Computed values

At the LDA level, a (111)-oriented rock-salt MgO/ZnO superlattice (repeating sequence of 2 then 1 cation planes, unstressed cell) (remark: not checked against measurements) shows an E − [0.667 E(rs-MgO) + 0.333 E(wz-ZnO)] of 68.3 meV per formula unit.